Computed values

We ran HSE06 (partly with r²SCAN force constants) + T-matrix and Boltzmann transport on a Fe-on-C substitution (Fe<sub>C</sub>) in β-SiC (q = 0, Fe displaced into an interstitial–vacancy-like geometry, n<sub>def</sub> = 1 × 10²⁰ cm⁻³) (remark: the same calculation in r2SCAN missed its lab check; may not be converged in the phonon mesh; from a small supercell, whose images affect the defect strongly) and found that its κ<sub>lat</sub> at 300 K with the defects modeled as pure mass disorder is 286 W/(m·K) and its κ<sub>L</sub> (300 K, defect IFC perturbation only) is 223 W/(m·K).